## marinite Li₂Co(SO₄)₂, 600 K
r2SCAN+U results
κ_L along a in a single 100 nm grain: 1.8 W m-1 K-1
lattice thermal conductivity along the b axis within a single 100 nm grain: 1.4 W m-1 K-1
lattice thermal conductivity along the c axis within a single 100 nm grain: 1.7 W m-1 K-1